Computed values

| Compound | Space group | Case | Functional | Remark | Result |
|---|---|---|---|---|---|
| AlN | - | Hf-Hf pair (HfAl–HfAl), charge -1, spin 1/2, about Cs symmetry, nucleus: Al with 4 N at 1.86 to 1.90 Å, 3.3 Å from the atom with the most spin, mean of 2 alike | PBEsol on HSE06 geometries | - | ²⁷Al quadrupolar coupling constant 2.11 MHz; atomic spin population (Voronoi partitioning) 0.008 electrons |
| amorphous Al2O3 (7.2 OH/nm²) | - | etch step *Al + *OH + HI(g) → *Al-I + H2O(g) (HI turning OH into H2O), surface area of 1.11 nm² per cell | r2SCAN+rVV10 | one patch of a glass that a learned potential made; the surface is metastable, as it has a lower form | zero-point energy contribution to the adsorption energy prior to reaction 0.05 eV |
| hydroxylated hexagonal La2O3(0001), with 10.0 OH per nm² | - | C atom (in C3H7AlO; bonded to H, O and 2 C) of the adsorbed product of the step O-H* + O-AlMe(OiPr)* → (O)2Al(OiPr)* + CH4 (earlier: AlMe2(OiPr) monomer binds at O-H and loses Me as CH4), coverage 0.83 per nm² | r2SCAN ΔSCF on r2SCAN+rVV10 geometries | not checked against measurements; one of several forms of this termination; the surface is metastable, as it has a lower form; the product may have lower forms; a little less sure, as it converged slowly | C 1s CLS (zero at C attached to H, O and 2 C in gas-phase Me2AlOiPr) -1.34 eV; final-state part of the C 1s core-level shift relative to C bonded to H, O and 2 C in gas-phase AlMe2(OiPr) -0.89 eV |
| initially bare Al(111), then modified (added Cl: 1.2 per nm²) | - | recoil ejection of AlCl from the surface, kick along the outward normal to the group fragment of 1 Al and 1 Cl as a whole, which has 6 Al-Al bonds to the surface and whose Al lies 2.18 Å below the highest atom, 0.83 nm² cell at 0 K | RPBE on r2SCAN geometries | the same calculation in r2SCAN missed its lab check on differences between elements' cohesive energies | frozen-atom removal energy (to take neutral fragment of 1 Al and 1 Cl far away with every atom frozen) 1.83 eV |
| amorphous HfAl2O5 | - | reaction Al-O + HCl → Al-Cl + H-O of one molecule with one Al-O bond, at one 1.85 Å bond picked as typical, with the attacked Al bonded to 4 O, and the leaving O to 3 Al at angles of 119° and 121° to the bond | PBE0-D3(BJ) on r2SCAN+rVV10 geometries | a learned potential made the glass; the molecule falls apart with no barrier | computed zone-centre energy gap of the cell at the product geometry 6.35 eV |
| amorphous Ta39Al14N47 with one added B atom | - | initially placed in the largest voids and relaxed, averaged over sites | RPBE on r2SCAN geometries | not checked against measurements; a learned potential made the glass | E_sol (ref. bulk B) 0.84 eV |
| hydroxylated monoclinic HfO2(-111) with terminal and bridging OH densities of 2.3 and 2.3 nm⁻² respectively | - | band of the rock of CH3 bonded to C (mixed with the twist of CH2 bonded to C and Ga; bend of OH bonded to Ga and Hf; 4 modes per cell) at the reacting site after the step O-H* + GaEt3 → O-GaEt2* + C2H6, in-plane cell area of 1.3 nm² | rev-vdW-DF2 | not checked against measurements; the product may have lower forms | surface-normal component of the infrared intensity per cell 29 km/mol |
| amorphous indium gallium oxide with an atomic In:Ga ratio of 2:1 | - | Ga atom (bonded to 4 O; 3.23 Å from the defect) at an O vacancy with one H 2.6 Å away (charge -1; as H on metal; the missing O was bonded to 2 In and 1 Ga; the metals nearest to the vacant site are In at 1.4 Å, In at 1.9 Å, Ga at 2.2 Å, In at 3.4 Å and In at 3.4 Å) | r²SCAN | such values missed their lab check; a learned potential made the glass; metals trap two of the electrons, and in HSE06 such forms are almost never as stable as charge +1 | NQCC C_Q for Ga-71 22.2 MHz; electric field gradient asymmetry parameter 0.54 |
| In-Ga-Zn oxide (amorphous, 2:1:1 metal atomic ratio) | - | In atom (bonded to 6 O; 3.95 Å from the defect) at an O vacancy with one H 2.1 Å away (charge -1; as H on metal; the missing O was bonded to 2 In and 1 Ga; the metals nearest to the vacant site are Ga at 1.5 Å, In at 1.7 Å, In at 2.3 Å, Ga at 3.8 Å and In at 3.9 Å) | r²SCAN | not checked against measurements; a learned potential made the glass; metals trap two of the electrons, and in HSE06 such forms are almost never as stable as charge +1; without the cell's charged background, about 0.2 eV higher per unit of positive charge; with the core hole its sign may differ | initial-state In 1s binding energy relative to the average for indium in the defect-free film -0.04 eV; In 1s BE shift (initial state only, same atom, defective minus pristine) -0.04 eV |
| bilayer of H-MoSTe (S-Mo-Te from the bottom) in AbA BcB stacking | - | stacking listed bottom to top, anions in uppercase | rev-vdW-DF2 with spin-orbit coupling | not checked against measurements; rough, as the gap is nearly or fully closed | VBM relative to the vacuum level above (at 0.03 of the way from Γ to K) -3.563 eV; layer-resolved VBM weight (layer 1, numbered bottom to top) 97 %; layer-resolved VBM weight (layer 2, numbered bottom to top) 3 %; CBM at K vs. vacuum (top surface) -3.531 eV; layer-resolved CBM weight (layer 1, numbered bottom to top) 0.00 %; layer-resolved CBM weight (layer 2, numbered bottom to top) 100 % |
| Ga–O bond cleavage in GaF2(H2O)-OGa(OH)2(H2O) (a cluster model of Ga2O3) by F⁻ in aqueous solution | - | with 3 extra explicit water molecules and 1 M etchant, route where the new group first attaches to the metal | ωB97M-V/SMD//B3LYP-D4 | this method missed its lab check; the metal has fewer neighbors than in many solids, so may react far more easily than its film; the metal may hold too few waters; ωB97M-V's barriers on metals are below measured ones; forms with a further bridge, which can be much lower, were left out | Gibbs energy of activation at 25 °C taken as the largest increase from the reactants or any preceding minimum 42.8 kJ/mol; common logarithm of the transition-state theory (TST) rate per bond per second in 1 molar etchant at 25 °C 5.3 |
| wurtzite BeO | No. 186 | vacancy-B pair (VBe–BBe), ground-state structure at each charge state q | HSE06 | not checked against measurements | change in defect formation energy at -1.5% volumetric strain under hydrostatic deformation, charge state 0 -6 meV; change in defect formation energy at +1.5% volumetric strain under hydrostatic deformation, charge state 0 -3 meV; formation energy at -2% (001) biaxial strain relative to the unstrained crystal, q = 0 41 meV; formation energy at +2% (001) biaxial strain relative to the unstrained crystal, q = 0 -104 meV; change in defect formation energy at -1% strain under uniaxial stress along [100] for charge state 0, most favorable orientation 10 meV; change in defect formation energy at +1% strain under uniaxial stress along [100] for charge state 0, most favorable orientation -18 meV |
| first intermediate in the aqueous cleavage of the Si-O bond of Si(CH3)F2-OSiH3 (a cluster model of a low-k organosilicate) by HF with H3O⁺ | - | 3 further explicit waters, etchant at 1 mol/L, its parts already together, associative path; at this point: adduct | B3LYP-D4/C-PCM | - | Si–O distance to the leaving group 1.697 Å |
| 4H-SiC | P63mc | Mg on Si's site next to Si on C's site, 4H polytype, charge -1, C3v symmetry, atom: the defect's Mg, with 4 C and 4 Si as neighbours | r²SCAN | - | largest wavenumber from the one-atom partial Hessian (rest of the lattice frozen) 449 1/cm; Einstein wavenumber along the intermediate principal axis (all other atoms fixed) 447 1/cm; lowest principal Einstein frequency of the atom with the rest of the lattice held fixed 383 1/cm |
| gas-phase reaction Mo(cyclo[CH2CHCHCHCHCHCH])(CO)2 + Si(NH2)(OSiH3)3 → MoH(NHSi(OSiH3)3)(cyclo[CH2CHCHCHCHCHCH])(CO)2 | - | second reactant: a molecular model of an amino group on oxide; surface modeled: silicon oxynitride | ωB97X-D3(BJ) | - | net charge on the Mo atom in reactant 1 by Hirshfeld partitioning 0.37 e; reacting H-N bond distance in reactant 2 1.01 Å; H-N Mayer BO (reacting bond, reactant 2) 0.93 |
| elementary step CHCHO* + * → CHCO* + H* on Ir(100) | - | - | optB88-vdW//rev-vdW-DF2 | the same calculation in rev-vdW-DF2 missed its lab check; the saddle has no imaginary mode on a rigid slab; the saddle is mainly another motion than the bond's breaking | activation barrier relative to the adsorbed reactant 0.63 eV |